Computed values

Calculations on the reaction SiHOH* → SiOH* + H* on Si-terminated Mo5Si3(110) with rev-vdW-DF2 (remark: this method missed its lab check; the barrier may be too low, as DFT didn't follow the whole path) yield an E_TS − E_IS, with the adsorbed reactant as initial state of 0.51 eV.
With optB88-vdW//rev-vdW-DF2, we obtain for the reaction MoNBr3* → MoBr3* + N* on Mo/N-terminated β-Mo2N(001) (remark: the same calculation in rev-vdW-DF2 missed its lab check; the barrier may be far too high, as the path may not begin at the reactant's lowest pose; a reactant or product has no intact minimum) an E_TS − E_IS, with the adsorbed reactant as initial state of 1.51 eV.
With r2SCAN+rVV10//rev-vdW-DF2, we obtain for the dissociation of adsorbed SiH2N(CH3)2 into adsorbed N(CH3)2 and adsorbed SiH2 on the Ru/Si-terminated (110) surface of CsCl-type RuSi (remark: the same calculation in rev-vdW-DF2 missed its lab check; the saddle has no imaginary mode on a rigid slab) an E_TS − E_IS, with the adsorbed reactant as initial state of 1.21 eV.
With rev-vdW-DF2, we obtain for Si–Br bond scission in adsorbed SiBr on Mo(110) with a Si precoverage of 14.3 × 10^14 cm⁻² (1.12 nm² cell) (remark: this method missed its lab check on clean surfaces' barriers; the surface itself rearranges; a lower path, on which other bonds change too, may exist) an E_TS − E_IS, with the adsorbed reactant as initial state of 0.67 eV.
With r2SCAN+rVV10//rev-vdW-DF2, we obtain for the reaction Ta(HN(CH3)2)(N(CH3)2)2(NH2)* → Ta(N(CH3)2)2(NH2)* + HN(CH3)2* on N-terminated ε-TaN(10-11) (remark: the same calculation in rev-vdW-DF2 missed its lab check) an E_TS − E_IS, with the adsorbed reactant as initial state of 0.48 eV.
With rev-vdW-DF2, we obtain for the reaction Al(N(CH3)2)2(CH3O)* → Al(N(CH3)2)2* + CH3O* on Al-terminated Al3Ta(110) (remark: this method missed its lab check) an E_TS − E_IS, with the adsorbed reactant as initial state of 0.75 eV and a saddle-point energy with respect to the gaseous reactant of -2.67 eV.
With RPBE//rev-vdW-DF2, we obtain for the reaction Cu(acac)* → Cu(CH3C(O)CHC(CH2)O)* + H* on Cu(111) (acac: acetylacetonate) an E_TS − E_IS, with the adsorbed reactant as initial state of 2.04 eV.
Calculations on the reaction star-C4* → CCC* + C* on Si-terminated C54-TiSi2(111) (star-C4: three bare carbon atoms around a fourth) with RPBE//rev-vdW-DF2 (remark: the surface itself rearranges) yield an E_TS − E_IS, with the adsorbed reactant as initial state of 1.04 eV.
With optB88-vdW//rev-vdW-DF2, we obtain for the reaction TiCpCl3* → TiCpCl2* + Cl* on Al-terminated Al3Ti(110) (remark: the same calculation in rev-vdW-DF2 missed its lab check) an E_TS − E_IS, with the adsorbed reactant as initial state of 0.29 eV and a saddle-point energy with respect to the gaseous reactant of -0.78 eV.
With r2SCAN+rVV10//rev-vdW-DF2, we obtain for the reaction Ni(iPr-dad)2* → Ni(CH3CH(CH3)NCHCHNC(CH3)CH3)(iPr-dad)* + H* on Al/Ni-terminated NiAl(110) (iPr-dad: 1,4-diisopropyl-1,4-diazabutadiene) (remark: the same calculation in rev-vdW-DF2 missed its lab check) an E_TS − E_IS, with the adsorbed reactant as initial state of 0.27 eV and a saddle-point energy with respect to the gaseous reactant of -0.96 eV.
Calculations on *CH2C(CH2)OH → *CH2C(CH)OH + *H over Ir(111) with r2SCAN+rVV10//rev-vdW-DF2 (remark: the same calculation in rev-vdW-DF2 missed its lab check) yield an E_TS − E_IS, with the adsorbed reactant as initial state of 0.57 eV.
Calculations on the dissociation of adsorbed NH3 to adsorbed NH2 and H on Ru(0001) with 2.5 preadsorbed acetylacetonate ligands per nm² (1.59 nm² cell, acac: acetylacetonate) with optB88-vdW//rev-vdW-DF2 (remark: the same calculation in rev-vdW-DF2 missed its lab check on clean surfaces' barriers; the barrier may be too high, as the path starts above the reactants' lowest state) yield an E_TS − E_IS, with the adsorbed reactant as initial state of 1.84 eV, an E_a of the reverse step, with the products adsorbed apart as the reference of 1.64 eV and a saddle-point energy with respect to the gaseous reactant of 0.32 eV.
With rev-vdW-DF2, we obtain for the CH3N(CH3)CHC(CH3)O* → CH3N(CH)CH3* + CH3CO* reaction on nickel-terminated δ-Ni2Si(100) (axes b < a < c) (remark: this method missed its lab check) an E_TS − E_IS, with the adsorbed reactant as initial state of 1.29 eV.
With RPBE//rev-vdW-DF2, we obtain for dissociation of adsorbed CCN into C2* and N* on Si-terminated Mo3Si(110) an E_TS − E_IS, with the adsorbed reactant as initial state of 1.34 eV.
Calculations on the reaction C6H6* → cyclo[CCHCHCHCHCH]* + H* on Si-terminated tetragonal WSi2(112) with optB88-vdW//rev-vdW-DF2 (remark: the same calculation in rev-vdW-DF2 missed its lab check) yield an E_TS − E_IS, with the adsorbed reactant as initial state of 1.37 eV and a saddle-point energy with respect to the gaseous reactant of 0.38 eV.
With rev-vdW-DF2, we obtain for *AlI2 → *AlI + *I on the Al/Sc-terminated Al3Sc(111) facet (remark: this method missed its lab check) an E_TS − E_IS, with the adsorbed reactant as initial state of 0.08 eV.
Calculations on *CCNH → *CCN + *H on the Ni/Si-terminated NiSi(111) facet with optB88-vdW//rev-vdW-DF2 (remark: the same calculation in rev-vdW-DF2 missed its lab check) yield an E_TS − E_IS, with the adsorbed reactant as initial state of 1.38 eV.
With optB88-vdW//rev-vdW-DF2, we obtain for dissociation of adsorbed SiI2CH3 into SiICH3* and I* on Si-terminated NbSi2(10-12) (remark: the same calculation in rev-vdW-DF2 missed its lab check) an E_TS − E_IS, with the adsorbed reactant as initial state of 0.12 eV.
Calculations on Cl scission step SiCl2OC(CH3)(CHC(CH3)(O))* → SiClOC(CH3)(CHC(CH3)(O))* + Cl* on the Co/Si termination of CoSi(100) with RPBE//rev-vdW-DF2 (remark: the top lies below the separated reactants or products) yield an E_TS − E_IS, with the adsorbed reactant as initial state of 0.39 eV.
Calculations on CHNH* → HCN* + H* on the Si-terminated tetragonal MoSi2(112) surface with RPBE//rev-vdW-DF2 yield an E_TS − E_IS, with the adsorbed reactant as initial state of 0.95 eV.
Calculations on *CCHCHCHO → *CCHCHCO + *H over W(110) with RPBE//rev-vdW-DF2 yield an E_TS − E_IS, with the adsorbed reactant as initial state of 0.37 eV.
Calculations on *CH3OH → *CH2OH + *H over Pt(111) with rev-vdW-DF2 (remark: this method missed its lab check) yield an E_TS − E_IS, with the adsorbed reactant as initial state of 0.64 eV and a saddle-point energy with respect to the gaseous reactant of 0.06 eV.
Calculations on dissociation of adsorbed AlH(CH3)2F into AlH(CH3)2* and F* on Al-terminated RuAl(100) with rev-vdW-DF2 (remark: this method missed its lab check) yield an E_TS − E_IS, with the adsorbed reactant as initial state of 0.53 eV.
With RPBE//rev-vdW-DF2, we obtain for the reaction O2* → 2 O* on Rh(111) precovered with 6.0 O per nm² (1.01 nm² cell) an E_TS − E_IS, with the adsorbed reactant as initial state of 0.43 eV, an E_a of the reverse step, with the products adsorbed apart as the reference of 2.21 eV and an E_TS(covered) − E_TS(clean), both relative to the gas phase of 0.79 eV.